+2 charge state of a peroxide created by self-trapping of holes in a-In-Ga-O (In-to-Ga ratio of 1 to 5), residing within a few Å of an O atom with states at the top of the valence band, original first shell: 2 Ga at 1.82 and 2.07 Å, 1 In at 2.08 Å by DD-PBE0 (remark: a learned potential made the glass; not checked against measurements, and a related check on crystals missed; one site in one model) => (+2/0) level's depth below the conduction band minimum 2.84 eV, (+2/0) level relative to the valence band maximum 1.54 eV
L12 Cu₃Pd in Pm3̄m by HSE06 (remark: not checked against measurements) => total Fermi surface area, summed over both spins 34.9 Å⁻², vF (Fermi-surface average) 11.2 ×10⁵ m/s, electronic density of states at the Fermi energy, N(EF) 0.279 states/(eV atom)
bare Ru(0001) surface, reaction HfCp(OMe)3 → C8H13HfO3* + H* (by C-H scission; HfCp(OMe)3 = (cyclopentadienyl)trimethoxohafnium) at a full inhibitor layer of bis(dimethylamino)dimethylsilane (bound by SiMe2(NMe2)2 → SiC6H17N2* + ½ H2; 1.9 per nm²), A = 1.57 nm² per cell by rev-vdW-DF2//r2SCAN+rVV10 (remark: not checked against measurements) => ΔE, separated reactants → adsorbed products 0.03 eV
CuAu-ordered AlGaAs₂, point defect Au_Ga, atomically ordered alloy by r²SCAN (remark: the spin is unsure) => unpaired electron number in the q = 0 state 2, unpaired electron number in the q = -1 state 1, unpaired electron number in the q = -2 state 0.0, μ_Au in the PAW sphere at defect charge state q = 0 0.27 μB, μ_Au in the PAW sphere at defect charge state q = -1 0.15 μB